DFT results

[r²SCAN+U+rVV10] C2H7Cl2MnNO2 [C2/c]: N–H nearest-neighbor distance = 1.02 Å, H–C nearest-neighbor distance = 1.09 Å, C–O nearest-neighbor distance = 1.26 Å, Mn–O nearest-neighbor distance = 2.13 Å, H–Cl nearest-neighbor distance = 2.24 Å, Mn–Cl nearest-neighbor distance = 2.51 Å
[r2SCAN meta-GGA] YIrGaAl4 [P4/mmm, No. 123]: average Y Bader charge = 1.39 e, average Ir Bader charge = -5.27 e, average Ga Bader charge = -1.15 e, average Al Bader charge = 1.26 e
[r²SCAN+rVV10] lead chloroplatinate [R-3m, No. 166]: mean atomic volume = 27 A^3/atom
[r2SCAN meta-GGA] MgZr9In2 [P4/mmm, No. 123]: bare Drude plasma energy = 3.02 eV, position of the lowest plasmon resonance = 15.71 eV, −ε_1/ε_2 at 633 nm = 0.24, solar absorptance α_s (opaque) = 38 %, visible light transmittance of a 10 nm film = 24 %, energy width ΔE of the hyperbolic window = 0.00 eV
[r2SCAN meta-GGA] MgPd2Bi [Fm-3m, No. 225]: mean atomic volume = 18 A^3/atom
[r2SCAN meta-GGA] Cr3MnAl2 [P4mm, No. 99]: average Cr Bader charge = -0.15 e, average Mn Bader charge = -0.36 e, average Al Bader charge = 0.40 e
[r2SCAN meta-GGA] Sr2Ga3Si [P-6m2, No. 187]: average Sr Bader charge = 1.37 e, average Ga Bader charge = -0.62 e, average Si Bader charge = -0.88 e
[r2SCAN meta-GGA] La3Mg3Zn8 [Immm, No. 71]: ε_2 at 0.5 eV excluding the intraband (Drude) term = 86, ε_2 at 0.75 eV excluding the intraband (Drude) term = 55, ε_2 at 1 eV excluding the intraband (Drude) term = 44, ε_2 at 1.25 eV excluding the intraband (Drude) term = 40, ε_2 at 1.5 eV excluding the intraband (Drude) term = 30, ε_2 at 2 eV excluding the intraband (Drude) term = 20